tetragonal Sn2Ba3 (space group P4/mbm, no. 127), temperature: 300, mass of: Sn, mass: 28.0 by Boltzmann equation in the hybrid HSE06, with Sn's mass set to 28 (remark: without scattering by electrons; metallic, and in good metals electrons carry most of the heat; the lattice part leaves out scattering by electrons, so may be too high) => lattice thermal conductivity along b at 300 K by the Boltzmann equation in HSE06, with one element's mass changed 1.56 W/(m K), lattice thermal conductivity along c at 300 K by the Boltzmann equation in HSE06, with one element's mass changed 1.62 W/(m K)
La4AuTe3 (space group Cmmm), temperature: 300, mass of: Te, mass: 24.3 by Boltzmann equation in the hybrid HSE06, with Te's mass set to 24.3 (remark: without scattering by electrons or spins, k-mesh untested; metallic, and in good metals electrons carry most of the heat; the lattice part leaves out scattering by electrons, so may be too high) => lattice thermal conductivity along b at 300 K by the Boltzmann equation in HSE06, with one element's mass changed 9.72 W/(m K), lattice thermal conductivity along c at 300 K by the Boltzmann equation in HSE06, with one element's mass changed 11.27 W/(m K)
orthorhombic VMgO3 (space group Cmcm, no. 63), temperature: 300, grain: 50, mass of: Mg, mass: 114.8 by Boltzmann equation in the hybrid HSE06, with Mg's mass set to 114.8 (remark: without scattering by spins) => lattice thermal conductivity along b at 300 K by the Boltzmann equation in HSE06, with one element's mass changed 9.31 W/(m K), lattice thermal conductivity along c at 300 K by the Boltzmann equation in HSE06, with one element's mass changed 14.13 W/(m K), mean lattice thermal conductivity in grains of 50 nm at 300 K by the Boltzmann equation in HSE06, with one element's mass changed 5.88 W/(m K)
Y2SiTe (space group R-3m), temperature: 300, mass of: Si, mass: 75.0 by Boltzmann equation in the hybrid HSE06, with Si's mass set to 75 (remark: without scattering by electrons; metallic, and in good metals electrons carry most of the heat; the lattice part leaves out scattering by electrons, so may be too high) => lattice thermal conductivity along b at 300 K by the Boltzmann equation in HSE06, with one element's mass changed 12.54 W/(m K), lattice thermal conductivity along c at 300 K by the Boltzmann equation in HSE06, with one element's mass changed 12.58 W/(m K)
orthorhombic CdV2O10P2 (space group Fdd2, no. 43), temperature: 300, grain: 50, mass of: Cd, mass: 40.1 by Boltzmann equation in the hybrid HSE06, with Cd's mass set to 40.1 (remark: without scattering by spins) => lattice thermal conductivity along b at 300 K by the Boltzmann equation in HSE06, with one element's mass changed 1.41 W/(m K), lattice thermal conductivity along c at 300 K by the Boltzmann equation in HSE06, with one element's mass changed 2.40 W/(m K), mean lattice thermal conductivity in grains of 50 nm at 300 K by the Boltzmann equation in HSE06, with one element's mass changed 1.57 W/(m K)
monoclinic Sn2Cd2Sb3P (space group C2, no. 5), temperature: 300, mass of: P, mass: 121.8 by Boltzmann equation in the hybrid HSE06, with P's mass set to 121.8 (remark: k-mesh untested) => lattice thermal conductivity along b at 300 K by the Boltzmann equation in HSE06, with one element's mass changed 5.21 W/(m K), lattice thermal conductivity along c at 300 K by the Boltzmann equation in HSE06, with one element's mass changed 4.92 W/(m K)
monoclinic CrMgSrF7 (space group P2_1/c, no. 14), temperature: 300, mass of: Sr, mass: 137.3 by Boltzmann equation in the hybrid HSE06, with Sr's mass set to 137.3 (remark: without scattering by spins) => lattice thermal conductivity along b at 300 K by the Boltzmann equation in HSE06, with one element's mass changed 1.13 W/(m K), lattice thermal conductivity along c at 300 K by the Boltzmann equation in HSE06, with one element's mass changed 1.37 W/(m K)
rhombohedral CuGdO2 (space group R-3m, no. 166), temperature: 300, mass of: Gd, mass: 56.0 by Boltzmann equation in the hybrid HSE06, with Gd's mass set to 56 (remark: without scattering by spins) => lattice thermal conductivity along b at 300 K by the Boltzmann equation in HSE06, with one element's mass changed 19.89 W/(m K), lattice thermal conductivity along c at 300 K by the Boltzmann equation in HSE06, with one element's mass changed 30.50 W/(m K)
monoclinic MnLi4GeO6 (space group C2, no. 5), temperature: 300, mass of: Ge, mass: 207.2 by Boltzmann equation in the hybrid HSE06, with Ge's mass set to 207.2 (remark: without scattering by spins) => lattice thermal conductivity along b at 300 K by the Boltzmann equation in HSE06, with one element's mass changed 6.06 W/(m K), lattice thermal conductivity along c at 300 K by the Boltzmann equation in HSE06, with one element's mass changed 3.89 W/(m K)
monoclinic CuGdKO3 (space group C2/m, no. 12), temperature: 300, mass of: K, mass: 133.0 by Boltzmann equation in the hybrid HSE06, with K's mass set to 133 (remark: without scattering by spins) => lattice thermal conductivity along b at 300 K by the Boltzmann equation in HSE06, with one element's mass changed 6.20 W/(m K), lattice thermal conductivity along c at 300 K by the Boltzmann equation in HSE06, with one element's mass changed 2.17 W/(m K)
triclinic Cu2MgP2O8 (space group P1, no. 1), temperature: 300, mass of: Mg, mass: 63.5 by Boltzmann equation in the hybrid HSE06, with Mg's mass set to 63.5 (remark: without scattering by spins) => lattice thermal conductivity along b at 300 K by the Boltzmann equation in HSE06, with one element's mass changed 5.25 W/(m K), lattice thermal conductivity along c at 300 K by the Boltzmann equation in HSE06, with one element's mass changed 6.27 W/(m K)
cubic Fe4CoZnO8 (space group F-43m, no. 216), temperature: 300, mass of: Fe, mass: 30.0 by Boltzmann equation in the hybrid HSE06, with Fe's mass set to 30 (remark: without scattering by spins) => lattice thermal conductivity along b at 300 K by the Boltzmann equation in HSE06, with one element's mass changed 20.51 W/(m K), lattice thermal conductivity along c at 300 K by the Boltzmann equation in HSE06, with one element's mass changed 20.51 W/(m K)
rhombohedral Ni4MgO8 (space group R-3m, no. 166), temperature: 300, mass of: Mg, mass: 58.7 by Boltzmann equation in the hybrid HSE06, with Mg's mass set to 58.7 (remark: without scattering by spins, k-mesh untested) => lattice thermal conductivity along b at 300 K by the Boltzmann equation in HSE06, with one element's mass changed 30.55 W/(m K), lattice thermal conductivity along c at 300 K by the Boltzmann equation in HSE06, with one element's mass changed 8.04 W/(m K)
monoclinic Ru3Sr2O8 (space group C2/m, no. 12), temperature: 300, mass of: Sr, mass: 40.1 by Boltzmann equation in the hybrid HSE06, with Sr's mass set to 40.1 (remark: without scattering by spins) => lattice thermal conductivity along b at 300 K by the Boltzmann equation in HSE06, with one element's mass changed 11.22 W/(m K), lattice thermal conductivity along c at 300 K by the Boltzmann equation in HSE06, with one element's mass changed 9.51 W/(m K)
Hf4CuN2 (space group Cmcm), temperature: 300, grain: 20, mass of: N, mass: 56.0 by Boltzmann equation in the hybrid HSE06, with N's mass set to 56 (remark: without scattering by electrons; metallic, and in good metals electrons carry most of the heat; the lattice part leaves out scattering by electrons, so may be too high) => lattice thermal conductivity along b at 300 K by the Boltzmann equation in HSE06, with one element's mass changed 9.77 W/(m K), lattice thermal conductivity along c at 300 K by the Boltzmann equation in HSE06, with one element's mass changed 10.69 W/(m K), mean lattice thermal conductivity in grains of 20 nm at 300 K by the Boltzmann equation in HSE06, with one element's mass changed 3.51 W/(m K)
hexagonal InY3N2 (space group P6_3/mmc, no. 194), temperature: 300, mass of: In, mass: 27.0 by Boltzmann equation in the hybrid HSE06, with In's mass set to 27 (remark: without scattering by electrons; metallic, and in good metals electrons carry most of the heat; the lattice part leaves out scattering by electrons, so may be too high) => lattice thermal conductivity along b at 300 K by the Boltzmann equation in HSE06, with one element's mass changed 10.55 W/(m K), lattice thermal conductivity along c at 300 K by the Boltzmann equation in HSE06, with one element's mass changed 5.14 W/(m K)